First-principles data

[rev-vdW-DF2] Si(110) surface with all other sites capped by H, band of the symmetric Si-Cl stretch of Cl bonded to Si (one mode per cell) at the reacting site after the step SiH2Cl2(g) → SiHCl2* + H* (at two bonded surface atoms (bare Ge and bare Ge)), cell covering 1.3 square nanometres (remark: not checked against measurements; the product may have lower forms): infrared band strength per cell for out-of-plane polarisation = 37 km/mol
[PBEsol] β-Si3N4(0001) with 6.0 NH2 and 6.0 NH per nm², band of the rock of CH3 bonded to C (the higher in wavenumber of 2 such; 2 modes per cell) at the reacting site after the step N-H* + Hf(MeCp)2Me(OMe) → N-Hf(MeCp)2(OMe)* + CH4, 1.5 nm² cell (remark: not checked against measurements; the product may have lower forms): infrared band strength per cell for out-of-plane polarisation = 4.0 km/mol
[PBEsol] hydroxyl-covered (0001) face of alpha-Al₂O₃ with 15.3 bridged OH groups/nm², band of the Al-O stretch of OH bonded to two Al and Hf (mixed with the skeletal bend at Al bonded to six O; the higher in wavenumber of 2 such; one mode per cell) at the reacting site after the step O-H* + O-HfCl3* → (O)2HfCl2* + HCl (earlier: HfCl4 binds at O-H and loses Cl as HCl), cell covering 1.4 square nanometres (remark: not checked against measurements; the product may have lower forms; less sure, as it couples to atoms that were held; rough, from few k-points): infrared band strength per cell, summed over the two in-plane axes = 82 km/mol
[PBEsol] α-cristobalite SiO2(101) with 4.9 single silanols per nm², band of the bend of OH bonded to Si (mixed with the motion of the slab's own bonds; Si-O stretch of OH bonded to Si; the higher in wavenumber of 2 such; 4 modes per cell) at the reacting site before the step O-H* + Hf(OMe)4 → O-Hf(OMe)3* + MeOH, 1.6 nm² cell (remark: not checked against measurements): infrared band strength per cell for out-of-plane polarisation = 93 km/mol
[rev-vdW-DF2] hydroxylated (1̄11) surface of monoclinic HfO₂ with 2.3 terminal OH/nm² and 2.3 bridging OH/nm², band of the bend of OH bonded to two Hf (the lower in wavenumber of 2 such; 3 modes per cell) at the reacting site before the step O-H* + HfI4 → O-HfI3* + HI, cell covering 1.3 square nanometres (remark: not checked against measurements): infrared band strength per cell for out-of-plane polarisation = 94 km/mol